Calculated properties

TeSe$_3$O [P1, no. 1] ((001) biaxial strain, ε = +1.5%) was studied in DD-r2SCANH, where its calculated band gap equals 1.72 eV.
Within HSE06 hybrid DFT, SrPtF6 [Fm-3m] (+1.5% biaxial strain in the (001) plane) is found to have a calculated band gap of 4.85 eV.
Within BEEF-vdW, Mg$_2$HgZnS$_4$ [R3m, no. 160] (R3m ordered phase, 10% dissimilar pairs) is found to have a calculated band gap of 0.79 eV.
Within DD-RSH-CAM, C$_7$H$_3$ClN$_2$O$_2$ [P-1, no. 2] (+1.6% [010] uniaxial strain) is found to have a calculated band gap of 5.76 eV.
Within TASK, SnPbMg2Se2Te2 [P3m1] (-3% biaxial strain in the (0001) plane, other dimensions held) is found to have a calculated band gap of 1.57 eV.
Within B1WC, BaScSnF [P4/nmm, no. 129] is found to have a calculated band gap of 1.11 eV.
Ba$_2$MnP$_2$O$_8$ [C2/m, no. 12] ((001) biaxial strain, ε = -1.6%) was studied in HISS, where its calculated band gap equals 4.41 eV.
Mo$_2$RhCu$_5$ [Amm2, no. 38] was studied in HSE06 hybrid DFT, where its calculated band gap equals 0.00 eV.